First-principles data

Calculations on O3-NaRhO₂ in #166 (-4.5% biaxial strain in the (0001) plane, other dimensions held) with WC yield a directionally averaged hole effective mass (harmonic mean) of 2.841 mₑ, a strain energy per atom of 54.92 meV/atom and an avg. in-plane stress (+ = tension) of -19.70 GPa.
When unstrained InP (F-43m) is measured, the hole mass is 0.64 m_e (weighted average) and the shear modulus is 34 GPa. When unstrained InP (zincblende, F-43m) is measured, the Young's modulus is 93.8 GPa (isotropic polycrystal average). With DFT (PBEsol), we obtain for ZB InP (-2.4% uniaxial strain along [111]) a directionally averaged hole effective mass (harmonic mean) of 0.120 mₑ, a polycrystalline shear modulus in the Voigt-Reuss-Hill approximation of 31.93 GPa, a VRH Young's modulus of 83.18 GPa, a strain energy per atom of 4.865 meV/atom and a uniaxial tensile stress (negative in compression) of -2.526 GPa.